* aqueous cleavage of the Si-O bond of SiH2(SiH3)-OH (a cluster model of silicon) by HF with H3O⁺, 3 further explicit waters, etchant at 1 mol/L, its parts already together, associative path: LC-ωPBE-D3(BJ)/SMD//B3LYP-D4 (remark: this method missed its lab check; the change with temperature is unreliable) log10 of the per-bond transition state theory rate in s⁻¹ at 80 °C with 1 M preformed etchant complex 4.6
* gaseous SiClBr2I, name: dibromochloroiodosilane: binary-encounter-Bethe (BEB) theory on Hartree-Fock orbitals with an ωB97M-V threshold (remark: not checked against measurements) total electron-impact ionization cross section at 10 eV 0.0102 Å², total electron-impact ionization cross section at 12 eV 0.853 Å², total electron-impact ionization cross section at 15 eV 3.51 Å², total electron-impact ionization cross section at 20 eV 8.27 Å², total electron-impact ionization cross section at 30 eV 13.9 Å², total electron-impact ionization cross section at 50 eV 17.8 Å²
* the reaction MoON* → MoN* + O* on Mo/N-terminated β-Mo2N(001): optB88-vdW//rev-vdW-DF2 (remark: the same calculation in rev-vdW-DF2 missed its lab check) forward activation barrier from the adsorbed reactant 1.22 eV
* the gas-phase dissociation HfCl(NH2) → Hf(NH2) + Cl: ωB97M-V//ωB97X-D3(BJ) (remark: not checked against measurements; the spin-orbit correction may lower a closed shell slightly too much) D_0 5.21 eV
* gas-phase dissociative ionization e⁻ + Al(OMe)3 → Al(OMe)2⁺ + OCH3 + 2 e⁻: B2GP-PLYP-D3(BJ)//ωB97X-D3(BJ) (remark: not checked against measurements) thermodynamic threshold energy at 0 K 11.65 eV
* amorphous Ga-Zn oxide (Ga:Zn = 1:1), Ga atom (bonded to 4 O; 3.30 Å from the defect) (the lower in shift of 2 such) at an O vacancy (charge 0; the missing O was bonded to 1 Ga and 3 Zn; nearest metals Zn at 1.5 Å, Ga at 1.7 Å, Zn at 1.8 Å, Zn at 2.5 Å and Ga at 3.3 Å): r2SCAN (remark: not checked against measurements; a learned potential made the glass; with the core hole its sign may differ) Ga 1s binding energy shift in the initial-state approximation, relative to the Ga mean in the pristine film -0.40 eV, defect-induced initial-state shift in the Ga 1s binding energy of the same atom -0.09 eV
* hydroxylated β-Ga2O3(010) surface (5.8 terminal OH nm⁻², 5.8 bridging OH nm⁻²), reaction O-H* + GaEt3 → O-GaEt2* + C2H6 (first ligand exchange), 1.37 nm² cell: rev-vdW-DF2//r2SCAN+rVV10 (remark: not checked against measurements) E_ads before reaction (negative = bound) -1.05 eV, reaction energy from separated reactants to separated products -1.50 eV, energy of reaction from isolated reactants to isolated products, at the best site identified -1.94 eV, reaction energy from separated reactants to adsorbed products, before desorption -1.71 eV, E_des (product) 0.22 eV
* solid Hf(C8H14NO2)2(OiPr)2 (C8H14NO2 has SMILES CCN(CC)C(=O)C=C(C)[O-]), molecular crystal, space group P21/c, 4 formula units per primitive cell, hypothetical packing copied from the Zr analogue: r2SCAN+rVV10//rev-vdW-DF2 (remark: the same calculation in rev-vdW-DF2 missed its lab check on differences between like compounds) ΔE_sub (static, no vibrations) 191.1 kJ/mol, Δ_subH at 298 K (approximated by static Δ_subE − 2RT) 186.2 kJ/mol
* clean Si(001)-(2×1) with one Ga atom in the nearest equivalent top-layer site not bonded to the reaction site, reaction SiH3CH3(g) → SiH2CH3* + H* (dissociative adsorption) at the two atoms of one dimer (bare Si and bare Si), 2.36 nm² cell: HSE06-D3(BJ)//r2SCAN+rVV10 (remark: r2SCAN+rVV10 missed its lab check on barriers) activation energy from the adsorbed state 0.27 eV, ETS relative to separated reactants -0.35 eV, activation energy of the reverse reaction 2.15 eV
* TiN (100), bare, hexanethiol adsorbed, 1.16 nm² cell: r2SCAN+rVV10 (remark: not checked against measurements; crowded by its periodic images) adsorption energy for molecular (undissociated) adsorption, negative if favorable -1.31 eV
* wurtzite-type AlN with calcium substituted on 8.33% and hafnium on 8.33% of the cation sites, (0001) film at +3% biaxial strain, one quasi-random Al40Ca4Hf4N48 cell: LDA (remark: not checked against measurements) static k value perpendicular to the c-axis at fixed strain 9.61, ε∥(0) for E ∥ c at fixed strain 12.86
* cyclo[C(CCH)CHCH(O)CHCHCH]* + O* → cyclo[C(CC)CHCH(O)CHCHCH]* + OH* on Mo(111): optB88-vdW//rev-vdW-DF2 (remark: not checked against measurements) reaction energy relative to isolated adsorbed species, without coadsorbate interactions 0.02 eV
* SiHCl3 adsorbed on Si-terminated hexagonal MoSi2(10-11): rev-vdW-DF2 (remark: this method missed its lab check) adsorption energy ΔE_ads (exothermic negative) -0.41 eV, formation energy E_f with respect to gaseous HCl, SiH4 and H2 -2.83 eV
* a-InGaZnO4 at a low density of 4.75 g/cm³, Ga atom (neighbours O at 1.81, 1.85 and 1.87 Å; H at 1.60 Å; nearest metal Zn at 2.84 Å; 1.6 Å from the defect) at an O vacancy holding one H (charge -1; as H on metal; the missing O was bonded to 2 In and 1 Ga; nearest metals Ga at 1.8 Å, In at 2.2 Å, Zn at 2.7 Å, Ga at 3.0 Å and In at 3.2 Å): r2SCAN ΔSCF (remark: not checked against measurements; a learned potential made the glass; it may ionize in a larger cell; metals trap two of the electrons, and in HSE06 such forms are almost never as stable as charge +1; without the cell's charged background, about 0.2 eV higher per unit of positive charge) gallium 2p core-level binding energy minus its mean value in the film without defects 0.01 eV
* the gas-phase dissociation NiF2⁺ → NiF + F⁺: ωB97M-V//ωB97X-D3(BJ) (remark: not checked against measurements) D(0 K) 10.17 eV
* amorphous Al2O3 surface with an OH density of 7.2 nm⁻², reaction O-H* + Mo(PhEt)2 → O-Mo(PhEt)(PhEt·H)* (Mo(PhEt)2 = bis(ethylbenzene)molybdenum) at a full inhibitor layer of acetic acid (bound by AcOH + OH* → C2H3O2* + H2O; 5.4 per nm²), 1.11 nm² cell: HSE06-D3(BJ)//r2SCAN+rVV10 (remark: not checked against measurements; an unconfirmed saddle; one patch of a glass that a learned potential made; the reference layer relaxed to a lower form; the slab has a lower form) ETS relative to the separated reactants 4.49 eV, activation barrier from the adsorbed state 5.29 eV, ΔETS, inhibited minus uninhibited surface, each at its best site 4.14 eV